Computed values

Ag₂F₂SeSr₂Te (P4mm, no. 99) by DFT (r2SCAN) → elastic tensor component C11 103 GPa, elastic tensor component C12 30.6 GPa, elastic tensor component C13 42.2 GPa, elastic tensor component C33 67.1 GPa, elastic tensor component C44 29.9 GPa, elastic tensor component C66 22.7 GPa
BaGa₂O₄ (P6₃, no. 173), at a temperature of 300 K by DFT (r2SCAN) → median mean free path Λ of thermal energy carriers 24 nm, median group speed of heat-conducting phonon modes 2.2 km/s, median τ_ph (heat carriers) 10 ps
Nd3NiGaS7 (P63) by DFT (r2SCAN) → rms displacement of S along c at 298 K 0.092 Å, rms displacement of S perpendicular to c at 298 K 0.093 Å
SrCaB₅O₉Cl·H₂O (P1, no. 1) by DFT (r2SCAN) (remark: signs depend on the cell's orientation) → electro-optic tensor element r52 -0.26 pm/V, electro-optic tensor element r61 0.23 pm/V, electro-optic tensor element r63 -0.16 pm/V, electro-optic tensor element r43 -0.09 pm/V, electro-optic tensor element r11 -0.06 pm/V, electro-optic tensor element r22 -0.04 pm/V
La₂O₇ScTa (Imma, no. 74), valence-band holes by HSE06+SOC → thermoelectric power (TEP) at 900 K with doping of 1e+18 per cubic centimetre 774 uV/K, thermoelectric power (TEP) at 900 K with doping of 1e+19 per cubic centimetre 576 uV/K, thermoelectric power (TEP) at 900 K with doping of 1e+20 per cubic centimetre 378 uV/K, thermoelectric power (TEP) at 900 K with doping of 1e+21 per cubic centimetre 186 uV/K
In₂S₂Te (I4₁md, no. 109), In 3d5/2 core level by hybrid DFT (HSE06) → binding energy below the valence band edge 441.21 eV
zinc-blende AlSb, valence-band holes by PBEsol on HSE06 bands+SOC → all-valley density-of-states mass m_DOS at 300 K 0.61 m0, effective density of states (300 K) 1.2 ×10¹⁹ per cm³, S (model, 1e18 cm⁻³, 300 K) 370 uV/K, highest model-predicted power factor (PF) at 300 K 25 μW/(cm K²), clamped-ion dielectric permittivity ε(∞) 10.5, ε_s 11.8
Ba2SrTe3 (P-3m1), at 300 K by r²SCAN+rVV10 → lattice thermal conductivity 6.4 W/m·K, k_L (no isotope scattering) 6.6 W/m·K, κ_ph with boundary scattering for 100 nm grains 4.6 W/m·K, phonon thermal diffusivity 6.5 mm²/s, constant-volume volumetric heat capacity ρc_v 0.99 MJ/(m³ K), anharmonic linewidth/frequency (heat-capacity-weighted, %) 0.88
GaO₆SbZr (P4₂nm, no. 102) by DFT (r2SCAN) → peak center of the strongest Raman line 626 cm^-1, integrated intensity of the strongest Raman line as a percentage of the total 22, Raman scattering efficiency S of the strongest mode 83 ×10⁻⁹ per cm per sr, total Raman efficiency S_tot 370 ×10⁻⁹ per cm per sr, isotropic average of the electronic dielectric tensor 4.26
Mg6NiCrO8 (P4/mmm) by r²SCAN+U (remark: has imaginary modes) → frequency of the most unstable phonon mode -364 cm^-1
Mg6SeS5 (C2/m), holes by r²SCAN+SOC → maximum power factor divided by relaxation time at 300 K with a Seebeck coefficient magnitude of at least 100 μV/K 17 ×10¹⁰ W/(m K² s)
Ca₂O₂Sb₂Se₃ (C2/m, no. 12) by HSE06+SOC → Seebeck coefficient at zero doping and 300 K with 1/τ(E) ∝ DOS(E) 566 uV/K, Seebeck coefficient at zero doping and 600 K with 1/τ(E) ∝ DOS(E) 313 uV/K, Seebeck coefficient at zero doping and 900 K with 1/τ(E) ∝ DOS(E) 230 uV/K